* Al3Ni2 (P-3m1), random substitution of nickel by aluminum, Ni-site fraction 8%, overall site fraction 3.0/100, no phonons, direction-averaged: LDA + Kubo-Greenwood on PBEsol geometries (remark: not checked against measurements; the extrapolation to zero broadening is over 20% unsure) residual resistivity ρ0 15.3 uOhm cm, ratio of residual resistivity ρ0 to defect content 5.1 μΩ cm per % of sites
* isolated iron adatom on an unsupported phosphorene monolayer: r2SCAN+rVV10+SOC (remark: the same atoms are lower as another defect; such values missed their lab check) (0/+) level relative to the valence band maximum 0.08 eV, (0/+) level's depth below the conduction band minimum 0.95 eV, CTL (+1/0) w.r.t. vacuum -5.11 eV
* pristine tungsten (110) substrate, C atom (in CH3; bonded to 3 H, and to 3 W of the surface; one of 2 alike) of reacted GaMe3 (split into CH3Ga (on W) and 2 × CH3 (on W)), coverage 0.88 × 10¹⁴ cm⁻²: r2SCAN+rVV10 (remark: other products may be lower) d_min(C–H) 1.11 Å, maximum bond distance r_max(C–H) 1.12 Å, shortest adsorbate–surface C–W distance 2.24 Å, longest C–W bond length to the surface 2.46 Å, height z (z = 0 at the top heavy atom of the adsorbate-free surface) 1.7 Å
* polar o-phase (Pca21) Hf0.25Zr0.75O2 containing uncompensated O vacancies at a site concentration of 3.12%, zero stress, single Zr24Hf8O62 SQS, lowest-energy unconstrained switching path found, 32 f.u. reversed: HSE06 on r2SCAN+rVV10 geometries calculated E_gap (at the transition state) 1.9 eV